Within r²SCAN+rVV10, the band of the symmetric Si-H stretch of SiH3 bonded to Ge (2 modes per cell) at the reacting site after the step Si2H6(g) → SiH3* + SiH3* (at two bonded surface atoms (bare Ge and bare Ge)) on Si(110) covered with hydrogen except at the reacting site (slab model with a cell area of 1.3 nm²) (remark: the product may have lower forms) is found to have an intensity-weighted average harmonic wavenumber of 2193 cm⁻¹, a Morse-corrected vibrational frequency of 2115 cm⁻¹ and a harmonic wavenumber after deuteration (H → D) of 1563 cm⁻¹.
N on O's site next to Ti on Hf's site in monoclinic HfO2 (space group P21/c) (charge +2, at a 3-fold site of O, C1 symmetry, local vibrational mode: the only one, mainly a stretch of O-N) was studied in r2SCAN meta-GGA (remark: its lab check passed, but had no case like this), where its vibrational frequency in the harmonic approximation equals 991 cm⁻¹, its harmonic vibrational frequency with the defect's ¹⁴N replaced by ¹⁵N equals 973 cm⁻¹ and its harmonic frequency ω with an O atom 1.38 Å away from the defect's N labeled as ¹⁸O instead of ¹⁶O equals 966 cm⁻¹.
Within PBEsol at r²SCAN's lattice, a nitrogen interstitial (N_i) in β-trisilicon tetranitride (charge +1, C1 symmetry, local vibrational mode: the highest of 2, mainly a stretch of N-N) (remark: the structure may be metastable in r2SCAN) is found to have a vibrational frequency in the harmonic approximation of 1540 cm⁻¹.
The band of the rock of CH3 bonded to N (the higher in wavenumber of 2 such; 3 modes per cell) at the reacting site before the step O-H* + O-Hf(NEtMe)3* → (O)2Hf(NEtMe)2* + HNEtMe (earlier: Hf(NEtMe)4 binds at O-H and loses NEtMe as HNEtMe) on amorphous SiO2 with 4.1 OH per nm² (1.5 nm² cell) was studied in rev-vdW-DF2 (remark: such values missed their lab check in r2SCAN+rVV10; one small patch, and a learned potential made the glass), where its intensity-weighted average harmonic wavenumber equals 1204 cm⁻¹.
Within r²SCAN+rVV10, a gain peak (mostly the C-H stretch of CH3 bonded to N; the higher in wavenumber of 2 such) in the infrared difference spectrum (after less before, reacting groups only, field normal to the surface, 20 cm-1 line width) of the step Ge-H* + SiMe3(NMe2) → Ge-NMe2* + SiHMe3 on dimerized Ge(100) slab (2×1 reconstruction, one terminal H per dimer atom) (slab model with a cell area of 1.3 nm²) (remark: the product may have lower forms) is found to have a vibrational frequency in the harmonic approximation of 3012 cm⁻¹.
The chlorine–hydrogen complex (Cl_O–H_i) in m-zirconium(IV) oxide (charge 0, at a 3-fold site of O, C1 symmetry, local vibrational mode: the highest of 3) was studied in PBEsol at r²SCAN's lattice, where its harmonic vibrational frequency (72-site supercell, single k-point) equals 1458 cm⁻¹.
Within HSE06 at r²SCAN's lattice, the carbon–oxygen complex (C_i–O_i) in 4H-carborundum (space group P63mc, no. 186) (4H polytype, charge 0, C1 symmetry, local vibrational mode: the highest of 6) is found to have a vibrational frequency in the harmonic approximation of 1274 cm⁻¹.
The band of the Ge-H stretch of GeH bonded to Ge and two Si (one mode per cell) at the reacting site before the step Si-H* + MoO2Cl2 → Si-MoO2Cl* + HCl on H:Si0.5Ge0.5(100)-2×1 with both atoms of every dimer singly H-terminated (slab model with a cell area of 1.2 nm²) was studied in r²SCAN+rVV10 (remark: one random arrangement of the alloy), where its vibrational frequency in the harmonic approximation equals 2062 cm⁻¹, its Morse-corrected vibrational frequency equals 1981 cm⁻¹ and its harmonic wavenumber after deuteration (H → D) equals 1468 cm⁻¹.
Within ωB97X-D3(BJ), gaseous SI2⁺ (doublet, cation of: sulfur diiodide) is found to have a vibrational wavenumber in the harmonic approximation (mode 1 out of 3, lowest first) of 106 cm⁻¹, a vibrational wavenumber in the harmonic approximation (mode 2 out of 3, lowest first) of 399 cm⁻¹ and a vibrational wavenumber in the harmonic approximation (mode 3 out of 3, lowest first) of 434 cm⁻¹.
Within HSE06 at r²SCAN's lattice, the vacancy–hydrogen complex (V_Se–H_i) in sphalerite zinc monoselenide (charge +1, C2v symmetry, local vibrational mode: the highest of 3, an asymmetric Zn-H-Zn stretch) (remark: rough, as the stretch pulls hard on its neighbours) is found to have a harmonic vibrational frequency (64-site supercell, single k-point) of 1165 cm⁻¹.
Within HSE06 at r²SCAN's lattice, the carbon interstitial (C_i) in wurtzite aluminium nitride (charge +4, C3v symmetry, local vibrational mode: the highest of 2, 2-fold degenerate) is found to have a vibrational frequency in the harmonic approximation of 1292 cm⁻¹.
Within RPBE at r²SCAN's lattice, Al on Ga's site next to N on O's site in InGaZnO4 (space group P2/m) (Ga and Zn ordered in rows, charge +2, C1 but nearly Cs symmetry, local vibrational mode: the 2nd highest of 4 found about its light atoms) (remark: its lab check passed, but had no case like this; the defect has a further local mode, which wasn't calculated) is found to have a vibrational frequency in the harmonic approximation of 798 cm⁻¹.